Computed values

boron antimonide (BSb) in #216 (wavelength: 266, thickness: 1000, diameter: 30, bias: 2, gap: HSE06, bands: semilocal) was studied in a photodiode's simulation (drift-diffusion, with HSE06's gap and AMSET on r²SCAN's bands), where its bandwidth (BW) as a photodiode equals 36.19 GHz, its quantum efficiency η at λ = 266 nm equals 100 %, its bandwidth-efficiency product equals 36.19 GHz and its J_sat equals 3841.6 A/cm². Within a photodiode's simulation (drift-diffusion from r²SCAN+rVV10 and HSE06, with an input set by hand), rock-salt barium monoselenide (wavelength: 355, thickness: 2000, diameter: 80, bias: 5, gap: HSE06, bands: semilocal, shift: 0.61) (remark: with an input set by hand; for evenly absorbed light, since the calculation absorbs none) is found to have a bandwidth (BW) as a photodiode of 1.20 GHz and a J_sat of 289.8 A/cm². Within a photodiode's simulation (drift-diffusion, with HSE06's gap and AMSET on r²SCAN's bands), stannous oxide (SnO) in #19 (wavelength: 580, thickness: 500, diameter: 5, bias: 0, gap: HSE06, bands: semilocal) is found to have a bandwidth (BW) as a photodiode of 22.63 GHz, a quantum efficiency η at λ = 580 nm of 99 %, a bandwidth-efficiency product of 22.44 GHz and a J_sat of 2382.4 A/cm². Within a photodiode's simulation (drift-diffusion, with HSE06's gap and AMSET on r²SCAN's bands), Ga6GeAs4Se5 in Imm2 (wavelength: 580, thickness: 500, diameter: 5, bias: 0, gap: HSE06, bands: semilocal) is found to have a bandwidth (BW) as a photodiode of 44.40 GHz, a quantum efficiency η at λ = 580 nm of 97 %, a bandwidth-efficiency product of 42.86 GHz and a J_sat of 7969.0 A/cm². Within a photodiode's simulation (drift-diffusion, with HSE06's gap and AMSET on r²SCAN's bands), HfSnO4 in P2/c (wavelength: 193, thickness: 2000, diameter: 80, bias: 5, gap: HSE06, bands: semilocal) is found to have a bandwidth (BW) as a photodiode of 5.57 GHz, a quantum efficiency η at λ = 193 nm of 100 %, a bandwidth-efficiency product of 5.57 GHz and a J_sat of 732.8 A/cm². Within a photodiode's simulation (drift-diffusion, with HSE06's gap and AMSET on r²SCAN's bands), Y2InSbO7 in #74 (wavelength: 248, thickness: 2000, diameter: 50, bias: 3, gap: HSE06, bands: semilocal) is found to have a bandwidth (BW) as a photodiode of 3.15 GHz, a quantum efficiency η at λ = 248 nm of 97 %, a bandwidth-efficiency product of 3.06 GHz and a J_sat of 712.2 A/cm². Bi12GeO20 in I23 (wavelength: 248, thickness: 2000, diameter: 50, bias: 3, gap: HSE06, bands: semilocal) was studied in a photodiode's simulation (drift-diffusion, with HSE06's gap and AMSET on r²SCAN's bands), where its bandwidth (BW) as a photodiode equals 0.86 GHz, its quantum efficiency η at λ = 248 nm equals 100 %, its bandwidth-efficiency product equals 0.86 GHz and its J_sat equals 155.8 A/cm². Within a photodiode's simulation (drift-diffusion, with HSE06's gap and AMSET on r²SCAN's bands), Li3Ag3PbBr8 in #160 (wavelength: 266, thickness: 1200, diameter: 40, bias: 3, gap: HSE06, bands: semilocal) is found to have a bandwidth (BW) as a photodiode of 3.17 GHz, a quantum efficiency η at λ = 266 nm of 100 %, a bandwidth-efficiency product of 3.17 GHz and a J_sat of 501.1 A/cm². Within a photodiode's simulation (drift-diffusion, with HSE06's gap and carriers and r²SCAN's spectrum), Y6MgC3S4 in #166 (wavelength: 850, thickness: 600, diameter: 5, bias: 1.2, gap: HSE06, bands: hse06) is found to have a bandwidth (BW) as a photodiode of 32.91 GHz, a quantum efficiency η at λ = 850 nm of 100 %, a bandwidth-efficiency product of 32.82 GHz and a J_sat of 14292.0 A/cm². tolovkite (IrSbS) (wavelength: 355, thickness: 2000, diameter: 80, bias: 5, gap: HSE06, bands: semilocal) was studied in a photodiode's simulation (drift-diffusion, with HSE06's gap and AMSET on r²SCAN's bands), where its bandwidth (BW) as a photodiode equals 5.13 GHz, its quantum efficiency η at λ = 355 nm equals 100 %, its bandwidth-efficiency product equals 5.13 GHz and its J_sat equals 590.4 A/cm². α-phosphorus(V) nitride in #15 (wavelength: 248, thickness: 2000, diameter: 50, bias: 3, gap: HSE06, bands: semilocal, shift: -0.42) was studied in a photodiode's simulation (drift-diffusion from r²SCAN and HSE06, with an input set by hand) (remark: with an input set by hand), where its bandwidth (BW) as a photodiode equals 2.40 GHz, its quantum efficiency η at λ = 248 nm equals 99 %, its bandwidth-efficiency product equals 2.39 GHz and its J_sat equals 211.8 A/cm². KTmMo2O8 in #60 was studied in a photodiode's simulation (drift-diffusion, with HSE06's gap and AMSET on r²SCAN's bands), where its bandwidth (BW) as a photodiode equals 0.29 GHz, its bandwidth-efficiency product equals 0.29 GHz, its J_sat equals 37.0 A/cm² and its quantum efficiency η at λ = 213 nm equals 100 %. Within a photodiode's simulation (drift-diffusion from r²SCAN and HSE06, with an input set by hand), Ca4MgAl10C10 in #12 (wavelength: 405, thickness: 400, diameter: 20, bias: 0.8, gap: HSE06, bands: semilocal, shift: 0.094) (remark: with an input set by hand) is found to have a bandwidth (BW) as a photodiode of 18.64 GHz, a quantum efficiency η at λ = 405 nm of 82 %, a bandwidth-efficiency product of 15.25 GHz and a J_sat of 7058.5 A/cm². Within a photodiode's simulation (drift-diffusion, with HSE06's gap and AMSET on r²SCAN's bands), Cd2Ge2AsP3 in C2 (wavelength: 670, thickness: 2000, diameter: 20, bias: 3, gap: HSE06, bands: semilocal) is found to have a bandwidth (BW) as a photodiode of 37.65 GHz, a quantum efficiency η at λ = 670 nm of 100 %, a bandwidth-efficiency product of 37.59 GHz and a J_sat of 4336.8 A/cm². Within a photodiode's simulation (drift-diffusion, with G0W0's gap and AMSET on r²SCAN's bands), MgIn2Te4 in I-4 (wavelength: 430, thickness: 400, diameter: 20, bias: 0.8, gap: G0W0, bands: semilocal) is found to have a bandwidth (BW) as a photodiode of 37.09 GHz, a quantum efficiency η at λ = 430 nm of 100 %, a bandwidth-efficiency product of 37.09 GHz and a J_sat of 6695.9 A/cm². Within a photodiode's simulation (drift-diffusion, with HSE06's gap and carriers and r²SCAN+rVV10's spectrum), RhIrSe3 in #148 (wavelength: 850, thickness: 800, diameter: 10, bias: 2.8, gap: HSE06, bands: hse06) is found to have a bandwidth (BW) as a photodiode of 46.24 GHz, a quantum efficiency η at λ = 850 nm of 100 %, a bandwidth-efficiency product of 46.24 GHz and a J_sat of 15809.8 A/cm². Se2S in #5 (wavelength: 405, thickness: 500, diameter: 20, bias: 1.2, gap: HSE06, bands: semilocal) was studied in a photodiode's simulation (drift-diffusion, with HSE06's gap and AMSET on r²SCAN's bands), where its bandwidth (BW) as a photodiode equals 27.18 GHz, its quantum efficiency η at λ = 405 nm equals 100 %, its bandwidth-efficiency product equals 27.15 GHz and its J_sat equals 3334.3 A/cm². Ba15SrBi8Al8O48 in F-43m (wavelength: 580, thickness: 500, diameter: 5, bias: 0, gap: HSE06, bands: semilocal, electron mobility: 260) was studied in a photodiode's simulation (drift-diffusion from r²SCAN and HSE06, with an input set by hand) (remark: with an input set by hand), where its bandwidth (BW) as a photodiode equals 21.16 GHz, its quantum efficiency η at λ = 580 nm equals 97 %, its bandwidth-efficiency product equals 20.60 GHz and its J_sat equals 2482.4 A/cm². Within a photodiode's simulation (drift-diffusion, with HSE06's gap and AMSET on r²SCAN's bands), diarsenic pentoxide (As2O5) in #14 is found to have a bandwidth (BW) as a photodiode of 17.21 GHz, a bandwidth-efficiency product of 17.21 GHz, a J_sat of 1588.0 A/cm² and a quantum efficiency η at λ = 213 nm of 100 %. Within a photodiode's simulation (drift-diffusion, with HSE06's gap and AMSET on r²SCAN's bands), LiGaO2 in P41212 (wavelength: 193, thickness: 1200, diameter: 40, bias: 3, gap: HSE06, bands: semilocal) is found to have a bandwidth (BW) as a photodiode of 20.47 GHz, a quantum efficiency η at λ = 193 nm of 100 %, a bandwidth-efficiency product of 20.47 GHz and a J_sat of 1720.0 A/cm². Within a photodiode's simulation (drift-diffusion, with HSE06's gap and AMSET on r²SCAN's bands), CdGeSe3 in #20 (wavelength: 470, thickness: 500, diameter: 20, bias: 1.2, gap: HSE06, bands: semilocal) is found to have a bandwidth (BW) as a photodiode of 12.03 GHz, a quantum efficiency η at λ = 470 nm of 88 %, a bandwidth-efficiency product of 10.64 GHz and a J_sat of 3353.5 A/cm². Within a photodiode's simulation (drift-diffusion, with HSE06's gap and AMSET on r²SCAN's bands), orthorhombic lanthanum indium oxide in #62 (wavelength: 213, thickness: 1200, diameter: 40, bias: 3, gap: HSE06, bands: semilocal) is found to have a bandwidth (BW) as a photodiode of 7.35 GHz, a quantum efficiency η at λ = 213 nm of 100 %, a bandwidth-efficiency product of 7.35 GHz and a J_sat of 1791.2 A/cm². Within a photodiode's simulation (drift-diffusion, with HSE06's gap and AMSET on r²SCAN's bands), Y2SbO4(AsO4) in #13 (wavelength: 193, thickness: 1000, diameter: 30, bias: 2, gap: HSE06, bands: semilocal) is found to have a bandwidth (BW) as a photodiode of 5.75 GHz, a quantum efficiency η at λ = 193 nm of 100 %, a bandwidth-efficiency product of 5.75 GHz and a J_sat of 1326.5 A/cm². Lu4Ga2O9 in #14 (wavelength: 213, thickness: 1200, diameter: 40, bias: 3, gap: HSE06, bands: semilocal) was studied in a photodiode's simulation (drift-diffusion, with HSE06's gap and AMSET on r²SCAN's bands), where its bandwidth (BW) as a photodiode equals 8.32 GHz, its quantum efficiency η at λ = 213 nm equals 100 %, its bandwidth-efficiency product equals 8.32 GHz and its J_sat equals 1608.4 A/cm².